Calculated properties

compound; symmetry; case; method; remark; log10 of the Co tracer diffusion coefficient (or its upper bound) at 1600 K with 2% Co vacancies, from MD with a universal interatomic potential [cm²/s]
ThCoB4; P4/mmm; element: Co, temperature: 1600, vacancies: 2; PET-MAD, by classical dynamics; an upper limit; -7.57